Simulation summary

At the RPBE on r2SCAN geometries level, dissolved Ag in NiSi in Pnma (rich limits set by the pure elements or spontaneous vacancies, ignoring other compounds) (remark: not checked against measurements) shows an equilibrium activation energy for diffusion by the interstitial mechanism, relative to its most stable site (Ni-rich limit) of 3.91 eV and an equilibrium activation energy for diffusion by the interstitial mechanism, relative to its most stable site (Si-rich limit) of 3.15 eV.

At the RPBE on r2SCAN geometries level, ruthenium impurity atoms dissolved in trigonal Ta2N in P-31m (rich limits set by the pure elements or spontaneous vacancies, ignoring other compounds) (remark: not checked against measurements; a lower, disordered structure isn't counted; this route is in doubt) shows an equilibrium activation energy for diffusion by the interstitial mechanism, relative to its most stable site (Ta-rich limit) of 5.10 eV and an equilibrium activation energy for diffusion by the interstitial mechanism, relative to its most stable site (N-rich limit) of 6.27 eV.

According to r2SCAN, dissolved Cu in Ti5Si3 in P63/mcm (rich limits set by the pure elements or spontaneous vacancies, ignoring other compounds) (remark: not checked against measurements) has an equilibrium activation energy for diffusion by the interstitial mechanism, relative to its most stable site (Ti-rich limit) of 1.50 eV and an equilibrium activation energy for diffusion by the interstitial mechanism, relative to its most stable site (Si-rich limit) of 1.08 eV.

According to RPBE on r2SCAN geometries, platinum impurity atoms dissolved in cubic ZrN in Fm-3m (rich limits set by the pure elements or spontaneous vacancies, ignoring other compounds) (remark: not checked against measurements) has an equilibrium activation energy for diffusion by the interstitial mechanism, relative to its most stable site (Zr-rich limit) of 7.28 eV and an equilibrium activation energy for diffusion by the interstitial mechanism, relative to its most stable site (N-rich limit) of 6.96 eV.

At the RPBE on r2SCAN geometries level, silver impurity atoms dissolved in trigonal W2C in P-31m (rich limits set by the pure elements or spontaneous vacancies, ignoring other compounds) (remark: not checked against measurements) shows an equilibrium activation energy for diffusion by the interstitial mechanism, relative to its most stable site (W-rich limit) of 5.17 eV and an equilibrium activation energy for diffusion by the interstitial mechanism, relative to its most stable site (C-rich limit) of 5.22 eV.

According to optB86b-vdW on r2SCAN geometries, nickel impurity atoms dissolved in cubic TiN in Fm-3m (rich limits set by the pure elements or spontaneous vacancies, ignoring other compounds) (remark: not checked against measurements) has an equilibrium activation energy for diffusion by the interstitial mechanism, relative to its most stable site (Ti-rich limit) of 4.83 eV and an equilibrium activation energy for diffusion by the interstitial mechanism, relative to its most stable site (N-rich limit) of 5.90 eV.

At the optB86b-vdW on r2SCAN geometries level, dissolved Co in Ta4N5 in I4/m (rich limits set by the pure elements or spontaneous vacancies, ignoring other compounds) (remark: not checked against measurements; this route is in doubt) shows an equilibrium activation energy for diffusion by the interstitial mechanism, relative to its most stable site (Ta-rich limit) of 5.46 eV and an equilibrium activation energy for diffusion by the interstitial mechanism, relative to its most stable site (N-rich limit) of 5.74 eV.

At the PBEsol on r2SCAN geometries level, dissolved Ni in ZrB2 in P6/mmm (rich limits set by the pure elements or spontaneous vacancies, ignoring other compounds) (remark: not checked against measurements; may not be converged with the cell's size; this route is in doubt) shows an equilibrium activation energy for diffusion by the interstitial mechanism, relative to its most stable site (Zr-rich limit) of 6.91 eV and an equilibrium activation energy for diffusion by the interstitial mechanism, relative to its most stable site (B-rich limit) of 5.88 eV.

At the RPBE on r2SCAN geometries level, lithium impurity atoms dissolved in orthorhombic TiSi2 in Fddd (rich limits set by the pure elements or spontaneous vacancies, ignoring other compounds) (remark: not checked against measurements) shows an equilibrium activation energy for diffusion by the interstitial mechanism, relative to its most stable site (Ti-rich limit) of 2.14 eV and an equilibrium activation energy for diffusion by the interstitial mechanism, relative to its most stable site (Si-rich limit) of 1.75 eV.

At the optB86b-vdW on r2SCAN geometries level, copper impurity atoms dissolved in tetragonal IrO2 in P4_2/mnm (rich limits set by the pure elements or spontaneous vacancies, ignoring other compounds) (remark: not checked against measurements; a structure wasn't relaxed in its final electronic state; this route is in doubt) shows an equilibrium activation energy for diffusion by the interstitial mechanism, relative to its most stable site (Ir-rich limit) of 2.19 eV and an equilibrium activation energy for diffusion by the interstitial mechanism, relative to its most stable site (O-rich limit) of 5.03 eV.

At the r2SCAN level, nickel impurity atoms dissolved in cubic TaC in Fm-3m (rich limits set by the pure elements or spontaneous vacancies, ignoring other compounds) (remark: not checked against measurements) shows an equilibrium activation energy for diffusion by the interstitial mechanism, relative to its most stable site (Ta-rich limit) of 5.21 eV and an equilibrium activation energy for diffusion by the interstitial mechanism, relative to its most stable site (C-rich limit) of 5.05 eV.

At the optB86b-vdW on r2SCAN geometries level, dissolved Co in HfN in Fm-3m (rich limits set by the pure elements or spontaneous vacancies, ignoring other compounds) (remark: not checked against measurements) shows an equilibrium activation energy for diffusion by the interstitial mechanism, relative to its most stable site (Hf-rich limit) of 4.95 eV and an equilibrium activation energy for diffusion by the interstitial mechanism, relative to its most stable site (N-rich limit) of 5.08 eV.

According to PBEsol on r2SCAN geometries, magnesium impurity atoms dissolved in hexagonal WC in P-6m2 (rich limits set by the pure elements or spontaneous vacancies, ignoring other compounds) (remark: not checked against measurements) has an equilibrium activation energy for diffusion by the interstitial mechanism, relative to its most stable site (W-rich limit) of 7.35 eV and an equilibrium activation energy for diffusion by the interstitial mechanism, relative to its most stable site (C-rich limit) of 7.85 eV.

According to RPBE on r2SCAN geometries, aluminum impurity atoms dissolved in hexagonal TaN in P-6m2 (rich limits set by the pure elements or spontaneous vacancies, ignoring other compounds) (remark: not checked against measurements) has an equilibrium activation energy for diffusion by the interstitial mechanism, relative to its most stable site (Ta-rich limit) of 9.26 eV and an equilibrium activation energy for diffusion by the interstitial mechanism, relative to its most stable site (N-rich limit) of 11.15 eV.

At the PBEsol on r2SCAN geometries level, nickel impurity atoms dissolved in tetragonal Mo2N in I4_1/amd (rich limits set by the pure elements or spontaneous vacancies, ignoring other compounds) (remark: not checked against measurements; the host's order may not be its lowest; the perfect host can distort, which makes this less sure; a lower, rearranged form of the interstitial may be missing; this route is in doubt) shows an equilibrium activation energy for diffusion by the interstitial mechanism, relative to its most stable site (Mo-rich limit) of 4.37 eV and an equilibrium activation energy for diffusion by the interstitial mechanism, relative to its most stable site (N-rich limit) of 4.67 eV.

According to RPBE on r2SCAN geometries, dissolved Au in Ti2N in P42/mnm (rich limits set by the pure elements or spontaneous vacancies, ignoring other compounds) (remark: not checked against measurements) has an equilibrium activation energy for diffusion by the interstitial mechanism, relative to its most stable site (Ti-rich limit) of 1.51 eV and an equilibrium activation energy for diffusion by the interstitial mechanism, relative to its most stable site (N-rich limit) of 3.27 eV.